Simulation summary

PBEsol ΔSCF on r2SCAN geometries predicts that an Al atom (bonded to 3 O at 1.75 to 1.79 Å and 1 N at 1.76 Å; 2.4 Å into the amorphous Al2O3 from the electrode's outer plane) in a stack of amorphous Al2O3 between TaN(001) electrodes (remark: atoms' shifts narrowly missed their lab check; one small model of the interface; the stack has a lower, rebuilt form; the oxide's binding energies are probably too high) has an Al 2p XPS peak position in binding energy (E$_F$ = 0, calibrated to one measured peak) of 74.92 eV.